DFT results

[LAK on r²SCAN geometries] amorphous indium-zinc oxide (1:3 In:Zn), O atom (bonded to 1 In and 4 Zn; to 1 In and 3 Zn without the defect; 3.08 Å from the defect) at an O vacancy holding one H (charge +1; as H on metal; the missing O was bonded to 2 In and 2 Zn; nearest metals In at 2.1 Å, Zn at 2.2 Å, In at 2.5 Å, Zn at 2.7 Å and Zn at 2.7 Å) (remark: such values missed their lab check; a learned potential made the glass): ¹⁷O QCC (C_Q) = -2.56 MHz
[HSE06 on r²SCAN geometries] amorphous InGaZnO4 (cooled at 270 K/ps), O atom (bonded to 3 In and 1 Zn; 3.36 Å from the defect) at an O vacancy holding two H (charge +2; as one H on metal and a hydroxyl; the missing O was bonded to 2 In and 2 Ga; nearest metals Ga at 1.8 Å, In at 2.0 Å, Ga at 2.4 Å, In at 2.6 Å and In at 3.7 Å) (remark: such values missed their lab check; a learned potential made the glass; the sign means little, as η is near 1): ¹⁷O QCC (C_Q) = 1.81 MHz
[r²SCAN with semicore states] non-crystalline In–Ga–Zn oxide with [In]:[Ga]:[Zn] = 4:2:3, O atom (bonded to 4 In at 2.12 to 2.27 Å), undefected host, quenched structure no. 4 (remark: such values missed their lab check; a learned potential made the glass): ¹⁷O QCC (C_Q) = -3.38 MHz
[HSE06 on r²SCAN geometries] amorphous In-Ga-Zn oxide (In:Ga:Zn = 2:2:1), O atom (neighbours In at 2.15 Å (which has 6 O), In at 2.21 Å (5 O), In at 2.34 Å (5 O), In at 2.40 Å (5 O); 2.6 Å from the defect) at interstitial H (charge -1; as H on metal; nearest metals In at 1.9 Å, In at 2.0 Å, In at 2.2 Å, Zn at 2.9 Å and Ga at 3.2 Å) (remark: such values missed their lab check; a learned potential made the glass; usually not the lowest form at this charge): ¹⁷O QCC (C_Q) = 2.74 MHz, asymmetry parameter of the nuclear quadrupole interaction = 0.36
[HSE06 on r²SCAN geometries] amorphous In2O3, O atom (bonded to 3 In; 3.91 Å from the defect) at interstitial H (charge +1; as a hydroxyl; nearest metals In at 2.5 Å, In at 2.5 Å, In at 2.6 Å, In at 2.7 Å and In at 2.8 Å) (remark: such values missed their lab check; a learned potential made the glass): ¹⁷O QCC (C_Q) = 5.72 MHz
[LAK on r²SCAN geometries] non-crystalline In–Ga–Zn oxide with [In]:[Ga]:[Zn] = 2:3:1, O atom (bonded to 1 In and 2 Ga; 2.82 Å from the defect) at an O vacancy holding one H (charge -1; as H on metal; the missing O was bonded to 2 In, 1 Ga and 1 Zn; nearest metals In at 1.5 Å, In at 1.8 Å, In at 2.6 Å, In at 2.8 Å and Ga at 3.4 Å) (remark: such values missed their lab check; a learned potential made the glass; metals trap two of the electrons, and in HSE06 such forms are almost never as stable as charge +1): ¹⁷O QCC (C_Q) = 4.45 MHz
[HSE06 on r²SCAN geometries] amorphous indium-gallium oxide (1:1 In:Ga), O atom (bonded to 4 In; 3.67 Å from the defect) at interstitial H (charge +1; as a hydroxyl; nearest metals In at 2.7 Å, In at 2.7 Å, In at 2.9 Å, Ga at 2.9 Å and In at 3.0 Å) (remark: such values missed their lab check; a learned potential made the glass): ¹⁷O QCC (C_Q) = -1.94 MHz
[HSE06 on r²SCAN geometries] non-crystalline In–Ga–Zn oxide with [In]:[Ga]:[Zn] = 3:1:2, O atom (bonded to 3 In and 1 Ga; 3.26 Å from the defect) at an O vacancy (charge +2; the missing O was bonded to 1 In, 1 Ga and 2 Zn; nearest metals Zn at 2.3 Å, In at 2.7 Å, Zn at 2.7 Å, Ga at 2.9 Å and Ga at 3.3 Å) (remark: such values missed their lab check; a learned potential made the glass): ¹⁷O QCC (C_Q) = 3.64 MHz
[DFT-r2SCAN] non-crystalline In–Ga–Zn oxide with [In]:[Ga]:[Zn] = 10:1:1, O atom (bonded to 2 In and 1 Ga at 1.87 to 2.19 Å), undefected host, quenched structure no. 3 (remark: such values missed their lab check; a learned potential made the glass): ¹⁷O QCC (C_Q) = 3.07 MHz, asymmetry parameter of the nuclear quadrupole interaction = 0.57
[LAK on r²SCAN geometries] amorphous gallium-zinc oxide (2:1 Ga:Zn), O atom (bonded to 2 Ga and 1 Zn; 3.06 Å from the defect) at interstitial H (charge -1; as a hydroxyl; nearest metals Zn at 2.6 Å, Zn at 2.6 Å, Zn at 2.6 Å, Zn at 2.7 Å and Zn at 2.7 Å) (remark: such values missed their lab check; a learned potential made the glass; metals trap two of the electrons, and in HSE06 such forms are almost never as stable as charge +1; includes a lasting rearrangement of the glass; the sign means little, as η is near 1): ¹⁷O QCC (C_Q) = 4.83 MHz
[DFT-r2SCAN] non-crystalline In–Ga–Zn oxide with [In]:[Ga]:[Zn] = 3:1:1, O atom (bonded to 2 In and 2 Ga; 3.82 Å from the defect) at interstitial H (charge +1; as a hydroxyl; nearest metals Zn at 2.4 Å, Zn at 2.4 Å, In at 2.6 Å, Zn at 2.8 Å and Zn at 2.9 Å) (remark: such values missed their lab check; a learned potential made the glass): ¹⁷O QCC (C_Q) = 3.67 MHz, asymmetry parameter of the nuclear quadrupole interaction = 0.26
[LAK on r²SCAN geometries] non-crystalline In–Ga–Zn oxide with [In]:[Ga]:[Zn] = 4:1:1, O atom (bonded to 3 In; 3.83 Å from the defect) at interstitial H (charge -1; as H on metal; nearest metals Zn at 1.7 Å, In at 2.1 Å, Ga at 2.2 Å, In at 3.2 Å and In at 3.7 Å) (remark: such values missed their lab check; a learned potential made the glass; usually not the lowest form at this charge; includes a lasting rearrangement of the glass): ¹⁷O QCC (C_Q) = 5.17 MHz